We ran DFT (PBEsol) on perovskite SrHfO3 ((111) film at +2% biaxial strain, space group P21/c, pseudocubic axes a ≤ b ≤ c) (remark: the same calculation in PBEsol on the r2SCAN+rVV10 structure missed its lab check) and found that its aa component of the electronic dielectric tensor is 4.45, its ion-clamped dielectric constant along b is 4.45 and its high-frequency relative permittivity parallel to the c axis is 4.43.
We ran r²SCAN+rVV10 on O-adsorbed Cu(111) (θ = 9.1 O/nm², initially adsorbate-free surface) (0.66 nm² slab cell) (remark: a rebuilt layer, which a real surface needn't reach; from a provisional projection) and found that its back-bond strength as mean ICOHP before modification, Cu–Cu bonds that stay intact at surface Cu bonding to 1 added O is -0.83 eV and its ⟨ICOHP⟩ of intact Cu–Cu backbonds, after modification, surface Cu with 1 added O is -0.72 eV.
When gaseous WOBr (name: bromooxotungsten) is calculated with binary-encounter-Bethe (BEB) theory on Hartree-Fock orbitals with an ωB97M-V threshold (remark: not checked against measurements; Hartree-Fock's electronic state may differ from DFT's), the total cross section for ionization by electron impact at 70 eV is 9.54 Å², the total cross section for ionization by electron impact at 100 eV is 9.25 Å², the total cross section for ionization by electron impact at 200 eV is 7.36 Å², the total cross section for ionization by electron impact at 500 eV is 4.34 Å² and the total cross section for ionization by electron impact at 1000 eV is 2.64 Å².
We ran G0W0@r²SCAN + r²SCAN relaxation energies on the point defect Au_C in 4H-SiC (Wyckoff 2b site, 4-fold coordinated by Si, mean neighbour distance 1.88 Å) (remark: spin-orbit coupling matters here, and is left out; less sure for a partly filled d or f shell; an unsure finite-size correction; the host's gap may be too narrow; not converged with the cell's size; not checked against measurements) and found that its (3+/2+) level relative to the valence band maximum is 1.17 eV.
We ran DFT-LDA on Mg-doped polar orthorhombic Hf0.5Zr0.5O2 (Pca2₁) with Mg on 3.12% of cation sites and charge-compensating vacancies on 1.56% of O sites (film constrained in plane to the (111) net of the polar phase, biaxially strained by -3%, own lowest-energy orientation, alloy modeled by one Zr16Hf15MgO63 SQS) (remark: not checked against measurements) and found that its shortest pseudocubic lattice parameter is 4.957 Å, its middle pseudocubic lattice parameter is 4.981 Å and its longest pseudocubic axis is 5.121 Å.
We ran HSE06-D3(BJ)//r²SCAN+rVV10 on the reaction O-H* + Hf(NMe2)4 → O-Hf(NMe2)3* + HNMe2 (first ligand exchange) on hydroxylated (001) surface of anatase TiO2, bearing 4.7 terminal OH groups per square nanometre (in-plane supercell area 1.28 nm²) (remark: r2SCAN+rVV10 missed its lab check on barriers; no saddle was found) and found that its effective energy barrier including the desorption step (largest climb from any state to any later state) is 0.46 eV.
When a free-standing Hf0.5Zr0.5O2 slab (parent phase: polar orthorhombic Pca21, orientation: (111), cation layers: 5) (polarized along c, alternating planes of hafnium and zirconium, ion pairs added at 1 per 45 Å², F⁻ on the positive face and H⁺ on the negative face) is calculated with r²SCAN+rVV10 (remark: not checked against measurements), the percent change in the distance between cation planes 1 and 2 with respect to the bulk (counting from the positively polarized surface) is 0.2 %, the percent change in the distance between cation planes 2 and 3 with respect to the bulk (counting from the positively polarized surface) is -0.2 %, the percent change in the distance between cation planes 3 and 4 with respect to the bulk (counting from the positively polarized surface) is 0.1 % and the percent change in the distance between cation planes 4 and 5 with respect to the bulk (counting from the positively polarized surface) is -0.4 %.
We ran DFT (PBEsol) on Al-doped layered hexagonal Ga0.75Sc0.25N (33.3% of cation sites, layers held flat) (zero stress, one Ga20Al16Sc12N48 special quasirandom structure (SQS)) (remark: not checked against measurements) and found that its energy relative to the wurtzite-type (B4) structure is 180.9 meV per formula unit.
When the fcc Ag STGB (Σ = 59, rotation axis [1-10], GB plane (553)) is calculated with DFT (PBEsol) (remark: not checked against measurements), the W_sep (work of separation) is 1.66 J m⁻².
We ran DFT (PBEsol) on tetragonal P42/nmc Hf0.5Zr0.5O2 with Fe substituting 6.25% of the cation sites and charge-compensating vacancies on 1.56% of the O sites (zero stress, one Hf15Zr15Fe2O63 special quasirandom structure (SQS)) (remark: the same calculation in r2SCAN+rVV10 missed its lab check) and found that its energy relative to the polar orthorhombic Pca2_1 phase is 25.3 meV per formula unit.
When the point defect Ti_i in sphalerite ZnTe is calculated with DD-RSH-CAM (remark: a lower state may be missing; this method missed its lab check on levels), the ZPL energy for electron capture by the +2 charge state is 1.52 eV, the dFC (electron capture, initial charge state +2) is 0.16 eV, the mean energy of the phonons coupled to electron capture by a center of charge +2 is 22 meV, the lower bound on the HR factor for electron capture at charge +2 is 7.4, the classical barrier for electron capture by multiphonon emission at a center of charge +2 is 2.91 eV and the emission peak energy for radiative electron capture in charge state +2 is 1.36 eV.
We ran r²SCAN+rVV10 on a regular Al-O bond near the amorphous Al2O3/bixbyite In2O3(001) interface (2.8 Å into the amorphous Al2O3 from interface 1, total charge 0, reaction: Al-O + H2 → Al-H + H-O) (remark: one path at one site in one model; the bonds that change differ from those named; not checked against measurements) and found that its initial-state energy relative to the isolated neutral site and gas-phase H2 is 0.92 eV, its TS energy referenced to the separated reactants, neutral site and gas-phase H2 is 1.75 eV and its energy of the final state with respect to the neutral site plus free H2 is 1.13 eV.
When the aqueous conversion of [AlCl2(OH)(H2O)3] (octahedral, singlet) to [AlCl2(OH)(H2O)2] (trigonal bipyramidal, singlet) (balanced by liquid water) is calculated with ωB97M-V/SMD//B3LYP-D4 with no outer waters (remark: not checked against measurements), the ΔG⦵ at 25 °C is -2.6 kJ/mol.
We ran HSE06 on r²SCAN geometries on an O atom (bonded to 2 In and 1 Ga; 3.90 Å from the defect) at interstitial H (charge +1; as a hydroxyl; nearest metals In at 2.4 Å, In at 2.6 Å, Ga at 2.9 Å, In at 3.0 Å and Ga at 3.1 Å) in non-crystalline InGaZnO4 (remark: such values missed their lab check; a learned potential made the glass) and found that its C_Q (e²qQ/h) of ¹⁷O is 4.93 MHz.
We ran DFT (r2SCAN) on Pca2₁ Hf0.5Zr0.5O2 with 6.25% Si on the cation sites (film constrained in plane to the (111) net of the polar phase, biaxially strained by -1%, own lowest-energy orientation, alloy modeled by one Hf15Zr15Si2O64 SQS) (remark: not checked against measurements) and found that its shortest pseudocubic lattice parameter is 5.000 Å, its middle pseudocubic lattice parameter is 5.036 Å and its longest pseudocubic axis is 5.306 Å.
When the CH3CH* ⟶ CH2CH* + H* dissociation on the mixed Ru/Si-terminated (110) facet of RuSi (CsCl type) is calculated with r²SCAN+rVV10//rev-vdW-DF2 (remark: the same calculation in rev-vdW-DF2 missed its lab check), the activation barrier relative to the adsorbed reactant is 0.33 eV.
We ran ωB97M-V//ωB97X-D3(BJ) on gaseous ZrCl3I (name: trichloroiodozirconium) and found that its vertical ionisation energy (VIE) is 10.14 eV.
When the gas-phase fragmentation reaction [CoH(CO)3]⁺ → [CO]⁺ + CoH(CO)2 is calculated with ωB97M-V//ωB97X-D3(BJ) (remark: not checked against measurements; unsure, as CCSD(T) disagrees; the double hybrid and the other functionals disagree), the 0 K dissociation energy is 8.14 eV.
When the etch step Cl2(g) → Cl (held as an anion, near the surface but with no covalent bond to it) + Cl (on 3 Mo) (Cl2 breaking its Cl-Cl bond) on monolayer MoS2, with one top S in 16 missing (1.40 nm² cell) is calculated with rev-vdW-DF2//r²SCAN+rVV10 (remark: not checked against measurements), the energy change on forming the product from the separated reactants is -2.42 eV.
When a Zn atom (bonded to 5 O and 1 H; to 6 O without the defect; 2.12 Å from the defect) at an O vacancy holding one H (charge +1; as H on metal; the missing O was bonded to 1 Ga and 3 Zn; nearest metals Ga at 1.7 Å, Zn at 2.1 Å, Zn at 2.1 Å, Zn at 2.3 Å and Ga at 3.0 Å) in a-InGaZnO (In:Ga:Zn = 1:3:2) is calculated with DFT (r2SCAN) (remark: such values missed their lab check; a learned potential made the glass), the nuclear quadrupole coupling constant C_Q of ⁶⁷Zn is 14.3 MHz and the asymmetry parameter η of the electric field gradient tensor is 0.76.
When the reaction BCl3(g) + H* → BCl2* + HCl(g) (exchange with a surface group; the two bonds swap partners) at a surface Ge atom next to Si on H-covered Si(001)-2×1 (in-plane supercell area 2.36 nm²) is calculated with HSE06-D3(BJ)//r²SCAN+rVV10 (remark: not checked against measurements), the activation energy with respect to the adsorbed reactant is 1.38 eV, the apparent activation energy (TS relative to the separated reactants) is 1.03 eV, the reverse barrier height with respect to the products in their adsorbed state is 0.84 eV and the effective energy barrier including the desorption step (largest climb from any state to any later state) is 1.38 eV.
We ran DFT (r2SCAN) on a Zn atom (bonded to 5 O; 3.07 Å from the defect) at interstitial H (charge -1; as a hydroxyl; nearest metals Zn at 2.4 Å, Ga at 2.5 Å, Zn at 2.5 Å, Zn at 2.5 Å and Ga at 3.0 Å) in amorphous ternary oxide containing gallium and zinc in a mole ratio of 1 to 2 (remark: not checked against measurements; a learned potential made the glass; metals trap two of the electrons, and in HSE06 such forms are almost never as stable as charge +1; without the cell's charged background, about 0.2 eV higher per unit of positive charge; with the core hole its sign may differ) and found that its initial-state Zn 1s core-level binding energy shift relative to the Zn average in the defect-free film is -0.52 eV and its initial-state contribution to the Zn 1s binding energy shift, referenced to the same atom with no defect present is -0.12 eV.
When HfO2 in the polar orthorhombic Pca2_1 structure with Gd replacing 3.12% and Sc replacing 3.12% of the cations, charge-balanced by vacancies on 1.56% of the O sites (zero stress, one Hf30GdScO63 special quasirandom structure (SQS)) is calculated with r²SCAN+rVV10 (remark: not checked against measurements), the a-axis length is 5.237 Å, the unit-cell parameter b is 5.031 Å and the cell length c is 5.068 Å.
We ran r²SCAN+rVV10 on rev-vdW-DF2 geometries on an ordered monolayer of the phosphonic acid C12H11O3P (R-PO(OH)2 → RPO3H* + H*, R = biphenyl-4-yl, H* on a surface anion) on clean alpha-Al2O3 (0001) (2.56 molecules per square nanometre, with 1 in the computational cell) (remark: not checked against measurements; protons moved, so the layer isn't quite the equation's product; includes a rearrangement of the surface) and found that its SAM formation energy per molecule vs the unfunctionalized surface and gas-phase precursor (negative if exothermic) is -5.05 eV.
We ran B2GP-PLYP-D3(BJ)//ωB97X-D3(BJ) on the appearance of Re⁺ from gas-phase ReF under electron impact (co-products: F + 2 e⁻) (remark: not checked against measurements; includes a large, rough spin-orbit shift; a ground state's spin is unsure) and found that its 0 K thermochemical limit for the reaction is 12.26 eV.
When the reaction Ni(acac)2* → Ni vacancy + Ni(acac)2(g) at a top Ni atom (originally bonded to 5 F) on NiF2(110) (1.20 nm² cell) is calculated with r²SCAN+rVV10 (remark: not checked against measurements; another spin state is close in energy; crowded by its periodic images), the desorption energy of the etching product is 4.18 eV.
We ran HSE06 on r²SCAN geometries on GaN (P63mc, #186) (wurtzite, (10-10)[-12-10] shear, all other stress components relaxed) (remark: the same calculation in r2SCAN missed its lab check) and found that its τ_ideal (est. at r2SCAN γ_peak) is 21.0 GPa.
When bis(ethylcyclopentadienyl)ruthenium adsorbed on a full inhibitor layer of hexafluoroacetylacetone (enol) (bound by Hhfac → C5HO2F6* + ½ H2; 2.5 per nm²) on bare Ru(0001) (1.57 nm² cell) is calculated with transition-state theory on rev-vdW-DF2//r²SCAN+rVV10 (remark: not checked against measurements; with estimated vibrations), the 150 °C rate constant for desorption as the intact molecule, as log10(k/s⁻¹) is 12.2.
When substitutional Cu on the Ni site at the Σ3 (111)[1-10] symmetric tilt grain boundary of CsCl-type NiAl (on a Ni site at a distance of 1.2 Å from the grain boundary plane, 1 solute atom per 0.57 nm² of boundary) is calculated with DFT (r2SCAN) (remark: not checked against measurements), the segregation energy relative to a substitutional site in bulk NiAl (negative = favorable segregation) is -0.21 eV.
We ran r²SCAN+rVV10 with HSE06 band edges on the point defect F_Se in gamma-InSe (site 3a, first coordination shell 3 × In, average site–In distance 2.65 Å) (remark: a further charge may be stable; this method missed its lab check) and found that its highest stable defect charge state is 1 e and its lower end of the stable charge-state range is -1 e.
We ran r²SCAN+rVV10//rev-vdW-DF2 on the reaction Ti(CH3CH(CH3)OH)(CH3CH(CH3)O)2(NH)* → Ti(CH3CH(CH3)O)2(NH)* + CH3CH(CH3)OH* on N/Ti-terminated TiN(100) (remark: the same calculation in rev-vdW-DF2 missed its lab check) and found that its activation barrier relative to the adsorbed reactant is 0.57 eV.
We ran r²SCAN+rVV10 on the reaction Si-O + HF → Si-F + H-O of one molecule with one Si-O bond in organosilicate glass (SiCOH) with CH2 as a quarter of its bridges (modelled as Si32C16O48H32) (at one 1.63 Å bond picked for a low transition state, with the attacked Si bonded to 3 O and 1 C, and the leaving O to 2 Si at an angle of 138° to the bond, with the molecule beside it, before it reacts) (remark: the glass is a bond-switching model) and found that its separation between the Si under attack and the departing O is 1.66 Å, its separation between the Si under attack and the incoming molecule's F is 3.58 Å, its d(F_molecule–H_transferred) is 0.95 Å and its leaving O–transferred H separation is 1.69 Å.